First-principles data

With RPBE at r2SCAN's lattice, we obtain for oxygen-site sulfur ($\mathrm{S_{O}}$) in monoclinic hafnium oxide (P2$_1$/c) (charge 0, at a 3-fold site of O, C1 symmetry) an average distance between the defect S atom and 2 neighboring Hf atoms of 2.373 Å.